According to PBEsol, the LaPdSe(101̄3) surface (P6₃/mmc) has an E_surf of 0.76 J m⁻².
At the r2SCAN+rVV10 level, Cu in an interstitial position (Cuᵢ) in Cd₁₄SnSe₁₆ (Pma2) (remark: may include the filling of a band) shows a single-atom copper binding energy in the host of -0.27 eV.